Calculated properties

* H-covered Ru(0001) (θ = 1 ML, fcc sites), surface Ru atom (bonded to 3 H and 9 Ru, and to N of the adsorbate; 0.1 Å above the adsorbate-free surface's top heavy atom) beside intact adsorbed N2H4, surface coverage 0.99 nm⁻²: r2SCAN+rVV10 shortest bond length Ru-H 1.94 Å, longest bond length Ru-H 2.01 Å, shortest bond length Ru-Ru 2.69 Å, longest bond length Ru-Ru 2.72 Å, bond length Ru-N (to the adsorbate) 2.34 Å